{"compound": "Al4 Pt3 Ru1", "space_group": "P4/mmm, No. 123", "method": "MACE-MPA-0 (machine-learned potential)", "GH [GPa]": 69.37, "E_Hill [GPa]": 187.9, "elastic stiffness constant C11 [GPa]": 309.6, "elastic stiffness constant C12 [GPa]": 144.2, "elastic stiffness constant C13 [GPa]": 191.3, "elastic stiffness constant C33 [GPa]": 261.5}
{"compound": "Al1 Mo8 Ni1 Ti2", "space_group": "P-1, No. 2", "method": "EAM (force field)", "GH [GPa]": 86.73, "E_Hill [GPa]": 224.1, "ν_VRH": 0.292, "isotropic aggregate VP [km/s]": 5.942, "isotropic aggregate VS [km/s]": 3.221, "θD from the mean sound velocity [K]": 427.3}
{"compound": "Cd2 Ta3", "space_group": "I4/mmm, No. 139", "method": "MACE-MPA-0 (machine-learned potential)", "remark": "doubtful: it relaxed to a cell whose proportions differ from the given one's by over 8%", "GH [GPa]": 29.20, "E_Hill [GPa]": 79.64, "elastic stiffness constant C11 [GPa]": 147.5, "elastic stiffness constant C12 [GPa]": 103.7, "elastic stiffness constant C13 [GPa]": 94.67, "elastic stiffness constant C33 [GPa]": 88.47}
{"compound": "Br1 H1 S1 Ti1", "space_group": "R3m, No. 160", "method": "SevenNet-l3i5+D3(BJ) (machine-learned potential)", "GH [GPa]": 27.90, "E_Hill [GPa]": 71.54, "elastic stiffness constant C11 [GPa]": 192.3, "elastic stiffness constant C12 [GPa]": 90.21, "elastic stiffness constant C13 [GPa]": 7.29, "elastic stiffness constant C33 [GPa]": 47.51}
{"compound": "F2 H1 Tl1", "space_group": "P6_3/mmc, No. 194", "method": "Hartree-Fock", "GH [GPa]": 3.41, "E_Hill [GPa]": 9.52, "elastic stiffness constant C11 [GPa]": 20.78, "elastic stiffness constant C12 [GPa]": 11.71, "elastic stiffness constant C13 [GPa]": 11.56}
{"compound": "Co2 Ir1 Ti3", "space_group": "P-3m1, No. 164", "method": "MACE-MPA-0 (machine-learned potential)", "GH [GPa]": 38.00, "E_Hill [GPa]": 106.5, "elastic stiffness constant C11 [GPa]": 252.5, "elastic stiffness constant C12 [GPa]": 151.1, "elastic stiffness constant C13 [GPa]": 135.3, "elastic stiffness constant C33 [GPa]": 267.6}
{"compound": "Ba4 S1 Sb2", "space_group": "I4/mmm, No. 139", "method": "PET-MAD-S 1.6 (machine-learned potential)", "GH [GPa]": 13.50, "E_Hill [GPa]": 35.37, "elastic stiffness constant C11 [GPa]": 82.24, "elastic stiffness constant C12 [GPa]": -1.10, "elastic stiffness constant C13 [GPa]": 11.07, "elastic stiffness constant C33 [GPa]": 72.31}
{"compound": "Ga1 Nb6 Pt1", "space_group": "Pm-3, No. 200", "method": "SevenNet-0 (machine-learned potential)", "GH [GPa]": 47.12, "E_Hill [GPa]": 129.8, "elastic stiffness constant C11 [GPa]": 262.9, "elastic stiffness constant C12 [GPa]": 133.7, "elastic stiffness constant C44 [GPa]": 38.06, "ν_VRH": 0.378}
{"compound": "La3 Mn2 N3 P2", "space_group": "I4/mmm, No. 139", "method": "MACE-MPA-0 (machine-learned potential)", "GH [GPa]": 77.01, "E_Hill [GPa]": 197.6, "elastic stiffness constant C11 [GPa]": 236.4, "elastic stiffness constant C12 [GPa]": 111.4, "elastic stiffness constant C13 [GPa]": 96.77, "elastic stiffness constant C33 [GPa]": 284.6}
{"compound": "InGa6Sb7", "space_group": "R3m", "method": "PET-OMat-S (machine-learned potential)", "GH [GPa]": 25.90, "E_Hill [GPa]": 64.46, "elastic stiffness constant C11 [GPa]": 79.85, "elastic stiffness constant C12 [GPa]": 24.90, "elastic stiffness constant C13 [GPa]": 20.26, "elastic stiffness constant C33 [GPa]": 87.97}
{"compound": "Z-phase NbCrN", "method": "MACE-MPA-0 (machine-learned potential)", "GH [GPa]": 113.7, "E_Hill [GPa]": 299.1, "elastic stiffness constant C11 [GPa]": 488.4, "elastic stiffness constant C12 [GPa]": 264.8, "elastic stiffness constant C13 [GPa]": 176.3, "elastic stiffness constant C33 [GPa]": 312.5}
{"compound": "Se2 Sn2 Ti1 Zr1", "space_group": "P4mm, No. 99", "method": "PET-MAD-S 1.6 (machine-learned potential)", "GH [GPa]": 43.31, "E_Hill [GPa]": 113.4, "elastic stiffness constant C11 [GPa]": 157.5, "elastic stiffness constant C12 [GPa]": 98.59, "elastic stiffness constant C13 [GPa]": 46.07, "elastic stiffness constant C33 [GPa]": 195.4}
{"compound": "Ag3 Pt1", "space_group": "Pm-3m, No. 221", "method": "EAM (force field)", "GH [GPa]": 44.20, "E_Hill [GPa]": 120.1, "relative energy E_rel (reference: I4/mmm structure) [meV per atom]": -5.95, "ν_VRH": 0.358, "isotropic aggregate VP [km/s]": 3.849, "isotropic aggregate VS [km/s]": 1.808}
{"compound": "3R-calcium digermanide", "space_group": "R-3m, No. 166", "method": "MACE-MPA-0 (machine-learned potential)", "GH [GPa]": 35.81, "E_Hill [GPa]": 88.65, "elastic stiffness constant C11 [GPa]": 97.25, "elastic stiffness constant C12 [GPa]": 29.59, "elastic stiffness constant C13 [GPa]": 32.01, "elastic stiffness constant C33 [GPa]": 130.7}
{"compound": "Pb3 S1 Se1 Te1", "space_group": "P3m1, No. 156", "method": "MACE-MPA-0 (machine-learned potential)", "GH [GPa]": 21.53, "E_Hill [GPa]": 55.27, "ν_VRH": 0.284, "isotropic aggregate VP [km/s]": 3.042, "isotropic aggregate VS [km/s]": 1.671, "θD from the mean sound velocity [K]": 176.8}
{"compound": "Al4 Ba1 O7", "space_group": "C2/c, No. 15", "method": "MACE-MPA-0 (machine-learned potential)", "GH [GPa]": 45.95, "E_Hill [GPa]": 118.7, "ν_VRH": 0.291, "isotropic aggregate VP [km/s]": 6.718, "isotropic aggregate VS [km/s]": 3.647, "θD from the mean sound velocity [K]": 499.0}